methylated a-SiO2 slab modeling SiOCH, bearing 2.8 Si-CH3 groups and 1.4 OH groups per nm², reaction O-H* + TaCl5 → O-TaCl4* + HCl, 1.45 nm² cell by r2SCAN+rVV10 (remark: one patch of a glass that a learned potential made; the slab may have a lower form) => H–Cl separation at the saddle point for the bond that forms 1.45 angstrom, Ta–O separation at the saddle point for the bond that forms 2.02 angstrom, dTS(O–H) of the bond cleaved in the reaction 1.34 angstrom, dTS(Ta–Cl) of the bond cleaved in the reaction 2.69 angstrom, TS imaginary frequency (lower bound) 605 cm⁻¹, zero-point correction to the TS energy referenced to the separated reactants -0.12 eV
H-terminated Si(100)-(2×1) with one H per dimer atom, reaction Si-H* + BCl3 → Si-BCl2* + HCl (ligand exchange on a hydrogen-ended surface), 1.18 nm² cell by r2SCAN+rVV10 => TS distance between the H and Cl atoms that become bonded 1.56 angstrom, TS distance between the B and Si atoms that become bonded 2.16 angstrom, d(Si–H) at the TS (bond cleaved) 1.91 angstrom, d(B–Cl) at the TS (bond cleaved) 2.33 angstrom, lower bound on ν_imag at the transition state 673 cm⁻¹